TlBO₃ (space group R3̄c)
functional: r2SCAN+rVV10
ΔE_f: -1.75 eV/atom

ScTc (space group Pm3̄m)
functional: DFT (r2SCAN)
ΔE_f: -0.02 eV/atom

YScZrPbB3N (space group P-6m2)
functional: DFT (r2SCAN)
ΔE_f: -1.04 eV/atom

tetragonal tantalum oxyphosphate
functional: DFT (r2SCAN)
ΔE_f: -2.79 eV/atom

spinel cadmium thioaluminate
functional: DFT (r2SCAN)
ΔE_f: -1.14 eV/atom

Co16Al15B (space group C2/m)
functional: DFT (r2SCAN)
ΔE_f: -0.47 eV/atom

La₆XeO₁₂ (space group R3̄)
functional: r2SCAN+rVV10
ΔE_f: -2.84 eV/atom

YPd₆Sn (space group Fm3̄m)
functional: DFT-PBEsol
ΔE_f: -0.69 eV/atom

Zr₂Cu₂As₃ (space group P6₃/mmc)
functional: DFT (r2SCAN)
ΔE_f: -0.78 eV/atom

HfNbSb (space group I4/mmm)
functional: DFT (r2SCAN)
ΔE_f: -0.49 eV/atom

AlSn2I3Cl4 (space group P-3)
functional: HSE06+D3
ΔE_f: -1.01 eV/atom

diyttrium carbide electride (space group R3̄m)
functional: DFT (r2SCAN)
ΔE_f: -0.42 eV/atom

LaInSb (space group C2/m), spin-unpolarized
functional: r2SCAN+rVV10
ΔE_f: -0.96 eV/atom

Mg₃ZnSb₂N₆ (space group P2₁)
functional: r2SCAN+rVV10
ΔE_f: -0.44 eV/atom

SrCu3Al2 (space group Pnma)
functional: DFT (r2SCAN)
ΔE_f: -0.27 eV/atom

CaGd2Al4SiO12 (space group I41/acd)
functional: DFT (r2SCAN)
ΔE_f: -3.45 eV/atom

barium aluminum niobate (Ba₂AlNbO₆) (space group Fm3̄m)
functional: DFT (r2SCAN)
ΔE_f: -3.23 eV/atom

Bi₃TaO₇ (space group C222₁)
functional: hybrid DFT (HSE06)
ΔE_f: -1.72 eV/atom

GeSi₄H₂Br (space group C2/m)
functional: r2SCAN+rVV10
ΔE_f: -0.09 eV/atom

LiCu2O4 (space group Fd-3m)
functional: DFT (r2SCAN)
ΔE_f: -0.86 eV/atom

gallium telluride (GaTe) (space group P3̄m1)
functional: DFT (r2SCAN)
ΔE_f: -0.43 eV/atom
measured: GaTe (C2/m): formation enthalpy = -78.8 kJ/mol (298 K, calorimetry)

Ba2In5B4N4 (space group P-6m2)
functional: DFT-PBEsol
ΔE_f: -0.80 eV/atom

ZrTiHSe (space group P4/nmm)
functional: r2SCAN+rVV10
ΔE_f: -0.91 eV/atom

Mg2CdBe2Te5 (space group P21)
functional: r2SCAN+rVV10
ΔE_f: -0.67 eV/atom